Simulation summary

We ran r2SCAN on Ca2MnO3 in P-3m1 and found that its largest atomic moment is 4.27 μB, its magnetisation is 0.00 T and its lead of parallel spins over the best other order is -13 meV per magnetic atom.

We ran PBE0 on Li31MnO8SeCl15 in P4mm (remark: the magnetic order is undecided) and found that its largest atomic moment is 4.02 μB and its magnetisation is 0.08 T.